DFT results

According to r2SCAN+rVV10, (0001)-oriented wurtzite AlN between short-circuited cobalt-terminated CoSi2(001) electrodes (8 cation planes thick, fluorite-type CoSi2 strained to fit the film, abrupt single-domain model, at the interface that the polarization points away from) (remark: not checked against measurements; an electrode reconstructed) has an area-normalised count of contacts from film nitrogen to electrode cobalt of 12.0 per nm², a minimum distance between N in the film and Co in the electrode of 1.88 angstrom, a ⟨d⟩ of N(film)–Co(electrode) contacts of 2.12 angstrom, an area-normalised count of contacts from film aluminum to electrode cobalt of 16.8 per nm², a minimum distance between Al in the film and Co in the electrode of 2.58 angstrom and a ⟨d⟩ of Al(film)–Co(electrode) contacts of 2.74 angstrom.